DFT-HSE06 predicts that bromine replacing sulfur (BrS) in CuAu-ordered copper indium sulfide (site fraction 1/16) has a substitution energy of 1.45 eV. DFT-r2SCAN predicts that Ga substituting for Co in Ca2CoC2N2 (Ibam) (1 in 4) has a substitution energy of 2.56 eV. DFT-HSE06 gives Cu substituting for Co in CoPtNi2Al2 (P4mm) (1 in 4) (remark: doubtful: it includes the strain energy of another functional's geometry) a substitution energy of -0.05 eV. r²SCAN+D3(BJ) gives silicon replacing antimony (SiSb) (site 2 of 3) in SbS (P-3m1) (site fraction 1/24) (remark: doubtful: it includes the strain energy of another functional's geometry) a substitution energy of 0.05 eV. PET-OMat-S (machine-learned potential) gives copper replacing palladium (CuPd) (site 3 of 7) in Fe3Pd13 (Amm2) (site fraction 1/26) a substitution energy of 0.03 eV. SevenNet-l3i5+D3(BJ) (machine-learned potential) predicts that chlorine replacing oxygen (ClO) in cubic antiperovskite Ca3GeO (site fraction 1/8) has a substitution energy of 4.04 eV. PET-OMat-S (machine-learned potential) predicts that S substituting for Se (site 2 of 3) in Na2GeSe3 (P21/c) (1 in 12) has a substitution energy of -0.12 eV. r²SCAN+rVV10 gives aluminum replacing platinum (AlPt) (site 3 of 3) in Pt5Au (P4/mmm) (site fraction 1/20) a substitution energy of -2.90 eV. DFT-HSE06 predicts that molybdenum replacing tin (MoSn) in A15 niobium-tin (Pm-3n) (site fraction 1/8) has a substitution energy of 0.53 eV. AM05 predicts that lanthanum replacing barium (LaBa) in BaCaPtAl (R3m) (site fraction 1/7) (remark: doubtful: it includes the strain energy of another functional's geometry) has a substitution energy of -0.09 eV. PET-OMat-S+D3(BJ) (machine-learned potential) gives iodine replacing selenium (ISe) (site 2 of 4) in ordered In0.25Ga0.75Se (Pmm2) (site fraction 1/16) a substitution energy of 0.59 eV. DFT-PBEsol gives palladium replacing copper (PdCu) in Ag2CuSn (P4/mmm) (site fraction 1/8) a substitution energy of -0.92 eV. DFT-r2SCAN gives magnesium replacing lithium (MgLi) in LiScTi2O6 (Pmc2_1) (site fraction 1/4) a substitution energy of 0.30 eV. WC gives Sn substituting for In in In2GeSiO7 (Cm) (1 in 6) (remark: doubtful: it includes the strain energy of another functional's geometry) a substitution energy of 1.29 eV. r²SCAN+SOC gives iridium replacing niobium (IrNb) in CrB-type niobium monoboride (site fraction 1/14) (remark: doubtful: it includes the strain energy of another functional's geometry) a substitution energy of 2.00 eV. DFT-r2SCAN predicts that As substituting for Se in Sn4SeTe3 (P2/c) (1 in 4) (remark: doubtful: the cells may differ in a second way, such as a distortion that only some of them made, so their differences needn't come from the stated change) has a substitution energy of 0.47 eV.